Calculated properties

With r2SCAN, we obtain for an O atom (neighbours Ga at 1.84 Å (which has 4 O), Ga at 1.86 Å (4 O), Zn at 2.07 Å (5 O); H at 2.27 Å; 2.27 Å from the defect) at interstitial H (charge -1; as H on metal; nearest metals In at 1.8 Å, Ga at 1.9 Å, Ga at 2.5 Å, Ga at 2.8 Å and In at 3.8 Å) in non-crystalline InGaZnO4 formed by cooling at 3 kelvin per picosecond (remark: not checked against measurements; a learned potential made the glass; usually not the lowest form at this charge; includes a lasting rearrangement of the glass; without the cell's charged background, about 0.2 eV higher per unit of positive charge; with the core hole its sign may differ) an initial-state O 1s binding-energy shift (relative to its element's mean in the defect-free film) of -0.11 eV and an initial-state O 1s binding-energy shift (relative to the same atom without the defect) of -0.72 eV.